Simulation summary

## elementary step cyclo[C(C(CH)(CH₃))CHCHC(CH₃)CHCH]* + O* -> cyclo[C(C(C)(CH₃))CHCHC(CH₃)CHCH]* + OH* on the Ru(0001) surface
r2SCAN+rVV10//rev-vdW-DF2 results
remark: the same calculation in rev-vdW-DF2 missed its lab check
transition-state energy relative to the separately adsorbed reactants: 1.63 eV

## the reaction MoCp2Cl2* + Al* → MoCp2Cl* + AlCl* on Mo(110)
RPBE//rev-vdW-DF2 results
remark: further bonds break past the saddle
transition-state energy relative to the separately adsorbed reactants: 0.32 eV